Crystal, Symmetry, Case, Method, Result
Zn5Ca, P6/mmm, "(10-10)-oriented surface, outermost layer Zn, subsurface 2 Zn and, on the other side, outermost layer CaZn, subsurface Zn", r2SCAN meta-GGA, surface energy averaged over both terminations 1.04 J m-2; azimuthally averaged mean surface stress (tensile > 0) 0.7 N/m
Ga5Pd, I4/mcm, "(101)-oriented surface, outermost layer Ga, subsurface Pd and, on the other side, outermost layer 3 Ga, subsurface Ga", r2SCAN meta-GGA, surface energy averaged over both terminations 0.82 J m-2; azimuthally averaged mean surface stress (tensile > 0) 0.6 N/m
Ti2GaC MAX phase, P63/mmc, "(0001) surface, ending in Ti over C and, on the other side, ending in Ga over Ti", r2SCAN meta-GGA, surface energy averaged over both terminations 2.27 J m-2; azimuthally averaged mean surface stress (tensile > 0) 2.0 N/m
Al16Pd7Sc6, Fm-3m, "(111)-oriented surface, outermost layer 3 Sc, subsurface 3 Al and, on the other side, outermost layer 3 Al, subsurface Pd4Al2", r2SCAN meta-GGA, surface energy averaged over both terminations 1.45 J m-2; azimuthally averaged mean surface stress (tensile > 0) 1.9 N/m
TiW7, P4/mmm, "(101) surface, ending in half a plane of TiW over 2 W", r2SCAN meta-GGA, surface energy averaged over both terminations 3.75 J m-2; azimuthally averaged mean surface stress (tensile > 0) 2.3 N/m
MnTaGe, P-62m, "(10-10)-oriented surface, outermost layer Mn, subsurface Ge and, on the other side, outermost layer MnTaGe, subsurface Mn", r2SCAN meta-GGA, surface energy averaged over both terminations 2.08 J m-2; azimuthally averaged mean surface stress (tensile > 0) 2.6 N/m
Ti7ZrBa8O24, I4mm, "(100)-oriented surface, outermost layer ZrTi7O16, subsurface Ba8O8 and, on the other side, outermost layer Ba8O8, subsurface ZrTi7O16", r2SCAN meta-GGA, surface energy averaged over both terminations 1.12 J m-2; E − E_VBM of occupied surface states 0.85 eV; azimuthally averaged mean surface stress (tensile > 0) 1.9 N/m
AgPdBa6, P-31c, "(10-11)-oriented surface, outermost layer Ba, subsurface Ba and Ag and, on the other side, outermost layer Ba, subsurface Ba and Ba", r2SCAN meta-GGA, surface energy averaged over both terminations 0.40 J m-2; azimuthally averaged mean surface stress (tensile > 0) 0.1 N/m
CaAu5, F-43m, "(110) surface, ending in 2 Au over CaAu3 and, on the other side, ending in CaAu3 over 2 Au", r2SCAN meta-GGA, surface energy averaged over both terminations 0.85 J m-2; azimuthally averaged mean surface stress (tensile > 0) 1.0 N/m
C14 Cr2Ti, -, "(0001)-oriented surface, outermost layer Ti, subsurface Cr and, on the other side, outermost layer 3 Cr, subsurface Ti", r2SCAN meta-GGA, surface energy averaged over both terminations 3.38 J m-2; azimuthally averaged mean surface stress (tensile > 0) 2.2 N/m
In4CdSb4Se, R3m, "(0001)-oriented surface, outermost layer In, subsurface Sb and Cd and, on the other side, outermost layer Sb, subsurface In, Sb, In, Sb, In and Se", r2SCAN+rVV10, surface energy averaged over both terminations 0.96 J m-2; azimuthally averaged mean surface stress (tensile > 0) 0.3 N/m
Mn3Al2B2, Cmmm, "(010) surface, ending in half a plane of Al over Mn", r2SCAN meta-GGA, surface energy averaged over both terminations 1.80 J m-2; azimuthally averaged mean surface stress (tensile > 0) 2.6 N/m
FeSi-type RuSi, P213, "(111)-oriented surface, outermost layer Ru, subsurface 3 Si and, on the other side, outermost layer Si, subsurface 3 Ru", r2SCAN meta-GGA, surface energy averaged over both terminations 2.46 J m-2; azimuthally averaged mean surface stress (tensile > 0) 1.6 N/m
Y3Mg3AgAu2, P-62m, "(11-21) surface, ending in half a plane of MgAg over 2 Au and, on the other side, ending in half a plane of MgAg over Y", r2SCAN meta-GGA, surface energy averaged over both terminations 1.13 J m-2; azimuthally averaged mean surface stress (tensile > 0) 0.4 N/m
Al2Ag2Te3Se, C2, "(001)-oriented surface, outermost layer Te, subsurface Al and, on the other side, outermost layer Ag, subsurface Te", r2SCAN+rVV10, surface energy averaged over both terminations 0.47 J m-2; azimuthally averaged mean surface stress (tensile > 0) 0.2 N/m
Ir3Fe, I4/mmm, "(101)-oriented surface, outermost layer Fe, subsurface Ir and, on the other side, outermost layer Ir, subsurface Ir and Ir", r2SCAN meta-GGA, surface energy averaged over both terminations 2.92 J m-2; azimuthally averaged mean surface stress (tensile > 0) 2.3 N/m
Nb3Au, Pm-3n, "(100) surface, ending in Nb over Nb2Au and, on the other side, ending in Nb2Au over Nb", r2SCAN meta-GGA, surface energy averaged over both terminations 2.34 J m-2; azimuthally averaged mean surface stress (tensile > 0) 2.7 N/m
A15 Cr3Ge, -, "(110)-oriented surface, outermost layer Ge, subsurface Cr and, on the other side, outermost layer Cr, subsurface Cr and Cr", r2SCAN meta-GGA, surface energy averaged over both terminations 1.71 J m-2; azimuthally averaged mean surface stress (tensile > 0) -0.7 N/m
InAu2Y2, P4/mbm, "(110)-oriented surface, outermost layer Y, subsurface 2 In and, on the other side, outermost layer Au, subsurface Y2Au2", r2SCAN meta-GGA, surface energy averaged over both terminations 1.27 J m-2; azimuthally averaged mean surface stress (tensile > 0) 1.4 N/m
Ga2Te2Se, Cc, "(110)-oriented surface, outermost layer Ga, subsurface Te and, on the other side, outermost layer Te, subsurface Te and Ga", r2SCAN+rVV10, surface energy averaged over both terminations 0.56 J m-2; azimuthally averaged mean surface stress (tensile > 0) 0.1 N/m
La4O4Se2S, Amm2, "(010)-oriented surface, outermost layer S (out of La4O4Se2S), subsurface La4O4S (out of La4O4Se2S) and La4O4Se2S and, on the other side, outermost layer 2 Se (out of La4O4Se2S), subsurface La4O4Se2 (out of La4O4Se2S) and La4O4Se2S", r2SCAN meta-GGA, surface energy averaged over both terminations 0.99 J m-2; E − E_VBM of occupied surface states 0.43 eV; azimuthally averaged mean surface stress (tensile > 0) 0.6 N/m
NiMg7O8, P4/mmm, "(100)-oriented surface, outermost layer Mg4O4, subsurface Mg3NiO4 and, on the other side, outermost layer Mg3NiO4, subsurface Mg4O4", r2SCAN+U, surface energy averaged over both terminations 1.10 J m-2; E − E_VBM of occupied surface states 0.27 eV; energy of the lowest unoccupied surface state below the CBM 0.55 eV; azimuthally averaged mean surface stress (tensile > 0) 3.4 N/m
Rh2Gd, Fd-3m, "(311)-oriented surface, outermost layer Rh, subsurface Gd and, on the other side, outermost layer Gd, subsurface 3 Rh", r2SCAN meta-GGA, surface energy averaged over both terminations 1.87 J m-2; azimuthally averaged mean surface stress (tensile > 0) 2.3 N/m
CdNi4Lu, F-43m, "(111)-oriented surface, outermost layer half a layer of Cd, subsurface Ni and, on the other side, outermost layer half a layer of Cd, subsurface 3 Ni", r2SCAN meta-GGA, surface energy averaged over both terminations 1.96 J m-2; azimuthally averaged mean surface stress (tensile > 0) 1.7 N/m
YAl2, Fd-3m, "(110) surface, ending in Al over YAl and, on the other side, ending in YAl over Al", r2SCAN meta-GGA, surface energy averaged over both terminations 1.51 J m-2; azimuthally averaged mean surface stress (tensile > 0) 0.9 N/m
Ni2La2GeSi, P-6m2, "(10-10)-oriented surface, outermost layer NiGe, subsurface NiSi and, on the other side, outermost layer 2 La, subsurface NiSi", r2SCAN meta-GGA, surface energy averaged over both terminations 1.56 J m-2; azimuthally averaged mean surface stress (tensile > 0) 0.5 N/m
Al8Cu4Y, I4/mmm, "(110)-oriented surface, outermost layer YCu2, subsurface 2 Al and, on the other side, outermost layer 2 Al, subsurface 2 Al and 2 Cu", r2SCAN meta-GGA, surface energy averaged over both terminations 1.47 J m-2; azimuthally averaged mean surface stress (tensile > 0) 1.7 N/m
CrLa6Ge2S14, P1, "(010)-oriented surface, outermost layer S, subsurface S and La", r2SCAN meta-GGA, surface energy averaged over both terminations 0.61 J m-2; azimuthally averaged mean surface stress (tensile > 0) 1.6 N/m
AgRu2P4O14, P-1, "(010)-oriented surface, outermost layer PO, subsurface half a layer of O and O and, on the other side, outermost layer half a layer of O, subsurface O, P, 2 O, Ru, 2 O, P, O, PO, 2 O and O", r2SCAN meta-GGA, surface energy averaged over both terminations 1.26 J m-2; azimuthally averaged mean surface stress (tensile > 0) -0.3 N/m
Pt3Ba8P, R-3m, "(01-15)-oriented surface, outermost layer 2 Ba, subsurface PtP and, on the other side, outermost layer 2 Ba, subsurface 2 Pt", r2SCAN+rVV10, surface energy averaged over both terminations 0.41 J m-2; azimuthally averaged mean surface stress (tensile > 0) 0.2 N/m
LaNi2P2, I4/mmm, "(001) surface, ending in La over P and, on the other side, ending in P over 2 Ni", r2SCAN meta-GGA, surface energy averaged over both terminations 1.30 J m-2; azimuthally averaged mean surface stress (tensile > 0) -0.3 N/m
Cu3Pd2Sr, P6/mmm, "(10-11)-oriented surface, outermost layer half a layer of Pd, subsurface Cu and, on the other side, outermost layer half a layer of Pd, subsurface SrCu2", r2SCAN meta-GGA, surface energy averaged over both terminations 1.34 J m-2; azimuthally averaged mean surface stress (tensile > 0) 1.1 N/m